{"formula": "cubic tantalum nitride (100) on a RbLuS2 (10-14) substrate", "xc": "r2SCAN+rVV10", "shortest distance across [Å]": 2.30, "interface dipole [eV]": 0.939}
{"formula": "I4/mmm WSi2(001) on R-3m LaCuO2(01-12)", "xc": "r2SCAN+rVV10", "shortest distance across [Å]": 1.64, "interface dipole [eV]": 1.98}
{"formula": "ZrIr3 (110) on a strontium metatantalate (100) substrate", "xc": "r2SCAN+rVV10", "shortest distance across [Å]": 2.09, "interface dipole [eV]": 0.696}
{"formula": "beryllium (10-10) on a lanthanum vanadate (001) substrate", "xc": "r2SCAN+rVV10", "shortest distance across [Å]": 1.56, "interface dipole [eV]": 0.591}
{"formula": "silver (110) on a thorium tetrachloride (101) substrate", "xc": "r2SCAN+rVV10", "shortest distance across [Å]": 2.82, "interface dipole [eV]": -0.0710}
{"formula": "cadmium diphosphide (100) on a trigonal germanium dioxide (10-10) substrate", "xc": "r2SCAN+rVV10", "shortest distance across [Å]": 1.59}
{"formula": "pentamolybdenum trisilicide (100) on a magnesium iodide (0001) substrate", "xc": "r2SCAN+rVV10", "shortest distance across [Å]": 2.84, "interface dipole [eV]": 0.650}
{"formula": "NbGa3 (001) on a boron carbide (010) substrate", "xc": "r2SCAN+rVV10", "shortest distance across [Å]": 2.02}
{"formula": "Sc3InN (100) on an arsenic triselenide (010) substrate, fit 2", "xc": "r2SCAN+rVV10", "shortest distance across [Å]": 2.61}
{"formula": "iridium oxide (110) on a tin(IV) fluoride (001) substrate", "xc": "r2SCAN+rVV10", "shortest distance across [Å]": 2.17, "interface dipole [eV]": -1.12}
{"formula": "TaIr3 (111) on a scandium oxysulfide (0001) substrate", "xc": "r2SCAN+rVV10", "shortest distance across [Å]": 2.01, "interface dipole [eV]": 1.59}
{"formula": "HoTl (110) on a dicalcium aluminate (010) substrate", "xc": "r2SCAN+rVV10", "shortest distance across [Å]": 2.21, "interface dipole [eV]": 0.363}
{"formula": "hexagonal carbon (0001) on a hafnium triselenide (001) substrate", "xc": "r2SCAN+rVV10", "shortest distance across [Å]": 3.56, "interface dipole [eV]": -0.728}
{"formula": "LaRh (010) on a rubidium calcium fluoride (100) substrate", "xc": "r2SCAN+rVV10", "shortest distance across [Å]": 2.58, "interface dipole [eV]": 1.99}
{"formula": "zirconium dihydride (112) on a zinc ferrite (110) substrate", "xc": "r2SCAN+rVV10", "shortest distance across [Å]": 1.82, "interface dipole [eV]": -1.94}
{"formula": "barium triselenide (100) on a silicon carbide (100) (F-43m) substrate, fit 2", "xc": "r2SCAN+rVV10", "shortest distance across [Å]": 1.93}
{"formula": "gold (110) on a bismuth orthosilicate (110) substrate", "xc": "r2SCAN+rVV10", "shortest distance across [Å]": 2.23, "interface dipole [eV]": 0.446}
{"formula": "YMg (110) on an IGZO (11-20) substrate", "xc": "r2SCAN+rVV10", "shortest distance across [Å]": 2.04, "interface dipole [eV]": -0.195}
{"formula": "thorium mononitride (100) on a tin monoxide (001) substrate", "xc": "r2SCAN+rVV10", "shortest distance across [Å]": 3.42, "interface dipole [eV]": -1.54}
{"formula": "I4/mmm TiAl3(101) on I41/a NbO2(101)", "xc": "r2SCAN+rVV10", "shortest distance across [Å]": 1.77, "interface dipole [eV]": 0.889}
{"formula": "Fe3Al2Si4 (010) on a lanthanum yttrium oxide (001) substrate", "xc": "r2SCAN+rVV10", "shortest distance across [Å]": 1.72, "interface dipole [eV]": 1.68}
{"formula": "P3221 SiO2(10-10) on R-3m RbYS2(10-14)", "xc": "r2SCAN+rVV10", "shortest distance across [Å]": 2.05}
{"formula": "Pm-3n Nb3Ge(110) on R-3c LaAlO3(11-20)", "xc": "r2SCAN+rVV10", "shortest distance across [Å]": 1.99, "interface dipole [eV]": 0.386}
{"formula": "CuAl (001) on a RbTbS2 (10-14) substrate", "xc": "r2SCAN+rVV10", "shortest distance across [Å]": 2.25, "interface dipole [eV]": 1.49}